Calculated properties

CCl4 [P21/c]; r²SCAN+rVV10; E_form: -0.31 eV atom⁻¹
Sr2MgNi4Ge3 [P-4m2]; r²SCAN; E_form: -0.40 eV atom⁻¹
BaCoGa6 [P4/mmm]; r²SCAN; E_form: -0.32 eV atom⁻¹
InPuBr4 [C2/c]; r²SCAN+U; E_form: -1.56 eV atom⁻¹
LiRu2(P2O7)2 [P-1]; r²SCAN; E_form: -2.00 eV atom⁻¹
Y5Ir2In [I4/mcm]; r²SCAN; E_form: -0.74 eV atom⁻¹
Pd8SnTe2 [Cm]; r²SCAN; E_form: -0.34 eV atom⁻¹
Zr3Co2RuGa3 [P-62m]; r²SCAN; E_form: -0.56 eV atom⁻¹
Ba2PtAuN [P4/mmm]; r²SCAN+rVV10; E_form: -0.78 eV atom⁻¹
SrZnGa2Si [Imm2]; r²SCAN; E_form: -0.39 eV atom⁻¹
ordered Ba0.5Sr0.5WO4 [I-4m2]; r²SCAN; E_form: -2.82 eV atom⁻¹
Ni8IrS8 [Fm-3m]; r²SCAN; E_form: -0.47 eV atom⁻¹